Computed values

Fe8Al2Si [C2/m] was studied in r2SCAN, where its net spin moment equals 1.79 μB/atom.
Within r2SCAN, ScZr11N16 [P-4] is found to have a net spin moment of 0.00 μB/atom.
Nb4MoO13 [Pm] was studied in r2SCAN, where its net spin moment equals 0.00 μB/atom.
Gd3La9OCl34 [No. 6] was studied in r2SCAN (remark: the magnetic order is undecided), where its net spin moment equals 0.15 μB/atom.
Within r2SCAN+rVV10, Ti4Na2O9 [No. 2] is found to have a net spin moment of 0.00 μB/atom.
Within r2SCAN+U, LiSr8Cu3As7O32S [No. 1] (remark: the magnetic order is undecided) is found to have a net spin moment of 0.02 μB/atom.
Within r2SCAN, N3H12CsSn4F12 [No. 146] is found to have a net spin moment of 0.00 μB/atom.
Within r2SCAN+rVV10, Cu2IBr [I-42d] is found to have a net spin moment of 0.00 μB/atom.
Al4W6Ge3Si4 [No. 139] was studied in r2SCAN, where its net spin moment equals 0.00 μB/atom.
Ni5BaCs8Te10 [No. 8] was studied in r2SCAN+rVV10, where its net spin moment equals 0.00 μB/atom.
MgF2 [No. 205] was studied in r2SCAN, where its net spin moment equals 0.00 μB/atom.
Within r2SCAN, bismuthinite (Bi2S3) is found to have a net spin moment of 0.00 μB/atom.